Calculated properties

| Crystal | Space group | System | Theory | Remark | Result |
|---|---|---|---|---|---|
| Co$_{2}$NiSi$_{3}$P$_{6}$ | C2 | - | PBEsol+DMFT | - | largest lasting magnetic moment of any d shell in the paramagnetic regime 0.302 Bohr magnetons; largest instantaneous d-shell magnetic moment 1.423 Bohr magnetons; mass enhancement m*/m 1.371 |
| Mn$_{2}$CoGe | F-43m | [001] axis strained uniaxially by -0.75% | PBEsol+DMFT | - | largest lasting magnetic moment of any d shell in the paramagnetic regime 3.316 Bohr magnetons; largest instantaneous d-shell magnetic moment 3.522 Bohr magnetons |
| TaWMo$_{2}$N$_{4}$ | P-3m1 | at a pressure of 3 GPa | PBEsol+DMFT | - | largest lasting magnetic moment of any d shell in the paramagnetic regime 0.055 Bohr magnetons; largest instantaneous d-shell magnetic moment 1.674 Bohr magnetons; mass enhancement m*/m 1.048 |
| WPd$_{4}$ | I4/mmm | - | PBEsol+DMFT | - | largest lasting magnetic moment of any d shell in the paramagnetic regime 0.037 Bohr magnetons; largest instantaneous d-shell magnetic moment 0.791 Bohr magnetons; mass enhancement m*/m 1.055 |
| BaSrLaRuO$_{6}$ | R3 | +3% axial strain along [11-20] at fixed cross-section | PBEsol+DMFT | not the ground state | largest lasting magnetic moment of any d shell in the paramagnetic regime 2.411 Bohr magnetons; largest instantaneous d-shell magnetic moment 2.720 Bohr magnetons |
| B2 NiAl | - | shear strain of +4.5% between the [110] and [001] directions | PBEsol+DMFT | - | largest lasting magnetic moment of any d shell in the paramagnetic regime 0.050 Bohr magnetons; largest instantaneous d-shell magnetic moment 0.929 Bohr magnetons; mass enhancement m*/m 1.158 |
| TiSi$_{3}$C$_{4}$ | P-4m2 | - | PBEsol+DMFT | - | largest lasting magnetic moment of any d shell in the paramagnetic regime 0.037 Bohr magnetons; largest instantaneous d-shell magnetic moment 1.440 Bohr magnetons |
| epsilon-FeSi-type NiSi | - | - | PBEsol+DMFT | - | largest lasting magnetic moment of any d shell in the paramagnetic regime 0.022 Bohr magnetons; largest instantaneous d-shell magnetic moment 0.963 Bohr magnetons; mass enhancement m*/m 1.118 |
| Co$_{4}$Al$_{3}$Ge | P4/mmm | (001) plane strained biaxially by -2% | PBEsol+DMFT | - | largest lasting magnetic moment of any d shell in the paramagnetic regime 0.284 Bohr magnetons; largest instantaneous d-shell magnetic moment 1.340 Bohr magnetons; mass enhancement m*/m 1.512 |
| Ni3Sn | P63/mmc | - | PBEsol+DMFT | - | largest lasting magnetic moment of any d shell in the paramagnetic regime 0.086 Bohr magnetons; largest instantaneous d-shell magnetic moment 0.984 Bohr magnetons; mass enhancement m*/m 1.507 |
| VMnIrNi | Pmmm | - | PBEsol+DMFT | - | largest lasting magnetic moment of any d shell in the paramagnetic regime 2.248 Bohr magnetons; largest instantaneous d-shell magnetic moment 2.875 Bohr magnetons |
| Hf$_{3}$MoAl$_{2}$ | P-3m1 | - | PBEsol+DMFT | - | largest lasting magnetic moment of any d shell in the paramagnetic regime 0.030 Bohr magnetons; largest instantaneous d-shell magnetic moment 1.632 Bohr magnetons; mass enhancement m*/m 1.006 |
| MnFeB$_{2}$ | Imm2 | - | PBEsol+DMFT | - | largest lasting magnetic moment of any d shell in the paramagnetic regime 0.351 Bohr magnetons; largest instantaneous d-shell magnetic moment 1.851 Bohr magnetons; mass enhancement m*/m 1.415 |
| MnHfBr$_{6}$ | R-3 | at the lattice parameters of MnPtBr$_{6}$ | PBEsol+DMFT | - | largest lasting magnetic moment of any d shell in the paramagnetic regime 4.834 Bohr magnetons; largest instantaneous d-shell magnetic moment 4.851 Bohr magnetons |
| SrPdMnSi$_{2}$ | F222 | - | PBEsol+DMFT | - | largest lasting magnetic moment of any d shell in the paramagnetic regime 2.382 Bohr magnetons; largest instantaneous d-shell magnetic moment 2.892 Bohr magnetons |
| NdNi4Cd | F-43m | - | PBEsol+DMFT | - | largest lasting magnetic moment of any d shell in the paramagnetic regime 0.121 Bohr magnetons; largest instantaneous d-shell magnetic moment 0.996 Bohr magnetons; mass enhancement m*/m 1.623 |
| LuScTi$_{4}$Co$_{6}$ | I4/mmm | at a pressure of 2.5 GPa | PBEsol+DMFT | - | largest lasting magnetic moment of any d shell in the paramagnetic regime 0.388 Bohr magnetons; largest instantaneous d-shell magnetic moment 1.615 Bohr magnetons; mass enhancement m*/m 1.576 |
| TiZrGe | Ima2 | at the lattice parameters of TiNbGe | PBEsol+DMFT | - | largest lasting magnetic moment of any d shell in the paramagnetic regime 0.084 Bohr magnetons; largest instantaneous d-shell magnetic moment 1.630 Bohr magnetons |
| RhAu$_{2}$Zn$_{4}$ | I4/mmm | - | PBEsol+DMFT | - | largest lasting magnetic moment of any d shell in the paramagnetic regime 0.032 Bohr magnetons; largest instantaneous d-shell magnetic moment 1.056 Bohr magnetons; mass enhancement m*/m 1.030 |
| VFeCoSn | F-43m | - | PBEsol+DMFT | - | largest lasting magnetic moment of any d shell in the paramagnetic regime 1.005 Bohr magnetons; largest instantaneous d-shell magnetic moment 1.905 Bohr magnetons; mass enhancement m*/m 2.425 |
| MnCo$_{5}$Pt$_{2}$ | I4/mmm | - | PBEsol+DMFT | - | largest lasting magnetic moment of any d shell in the paramagnetic regime 3.314 Bohr magnetons; largest instantaneous d-shell magnetic moment 3.540 Bohr magnetons |
| Co$_{7}$In | Fm-3m | - | PBEsol+DMFT | - | largest lasting magnetic moment of any d shell in the paramagnetic regime 1.031 Bohr magnetons; largest instantaneous d-shell magnetic moment 1.728 Bohr magnetons; mass enhancement m*/m 2.787 |
| TaWMoAs$_{3}$ | R3 | at the lattice parameters of TaWMoP$_{3}$ | PBEsol+DMFT | - | largest lasting magnetic moment of any d shell in the paramagnetic regime 0.100 Bohr magnetons; largest instantaneous d-shell magnetic moment 1.737 Bohr magnetons; mass enhancement m*/m 1.054 |
| CoIrAg | I4mm | - | PBEsol+DMFT | - | largest lasting magnetic moment of any d shell in the paramagnetic regime 0.916 Bohr magnetons; largest instantaneous d-shell magnetic moment 1.681 Bohr magnetons; mass enhancement m*/m 1.875 |
| V$_{3}$S$_{2}$ | I4/mmm | - | PBEsol+DMFT | - | largest lasting magnetic moment of any d shell in the paramagnetic regime 0.200 Bohr magnetons; largest instantaneous d-shell magnetic moment 1.872 Bohr magnetons; mass enhancement m*/m 1.295 |
| ordered LuW$_{0.5}$Mo$_{0.5}$ | P4mm | - | PBEsol+DMFT | - | largest lasting magnetic moment of any d shell in the paramagnetic regime 0.057 Bohr magnetons; largest instantaneous d-shell magnetic moment 1.734 Bohr magnetons; mass enhancement m*/m 1.026 |
| CdMnS$_{2}$ | Pmm2 | - | PBEsol+DMFT | not the ground state | largest lasting magnetic moment of any d shell in the paramagnetic regime 4.805 Bohr magnetons; largest instantaneous d-shell magnetic moment 4.825 Bohr magnetons |
| Cr3N2 | R-3m | -2.4% uniaxial strain along [1-100], other dimensions held | PBEsol+DMFT | - | largest lasting magnetic moment of any d shell in the paramagnetic regime 0.242 Bohr magnetons; largest instantaneous d-shell magnetic moment 1.940 Bohr magnetons; mass enhancement m*/m 1.363 |
| Ti$_{3}$Al | I4/mmm | - | PBEsol+DMFT | - | largest lasting magnetic moment of any d shell in the paramagnetic regime 0.200 Bohr magnetons; largest instantaneous d-shell magnetic moment 1.672 Bohr magnetons; mass enhancement m*/m 1.216 |
| RbVI$_{3}$ | P6$_{3}$/mmc | - | PBEsol+DMFT | not the ground state | largest lasting magnetic moment of any d shell in the paramagnetic regime 3.003 Bohr magnetons; largest instantaneous d-shell magnetic moment 3.091 Bohr magnetons |
| BaNbP$_{2}$O$_{8}$ | C2/m | - | PBEsol+DMFT | - | largest lasting magnetic moment of any d shell in the paramagnetic regime 0.938 Bohr magnetons; largest instantaneous d-shell magnetic moment 1.490 Bohr magnetons |
| Zr2VW | R-3m | - | PBEsol+DMFT | - | largest lasting magnetic moment of any d shell in the paramagnetic regime 2.370 Bohr magnetons; largest instantaneous d-shell magnetic moment 2.807 Bohr magnetons |